First-principles data

Crystal  Space group  Theory  Formation energy from the elements [eV per atom]  observed
Ca2Zn2P2Te  R-3m  r2SCAN+rVV10  -1.11  -
orthorhombic Pr2O2(CO3)  Ama2  PBE  -2.70  -
orthorhombic Sb2O3  Pnma  PBE  -1.19  Sb4O6 (phase not stated): formation enthalpy -344 kcal/mol (298 K)
Ce2YScO6  P21/c  r2SCAN  -3.74  -
Sc2Ir5B3  P4/mbm  PBE  -0.76  -
tetragonal USbS  P4/nmm  PBE  -0.91  -
rhombohedral Ni3Fe2Te2O12  R3  r2SCAN  -1.25  -
orthorhombic PbSc2S4  Pnma  r2SCAN  -1.76  -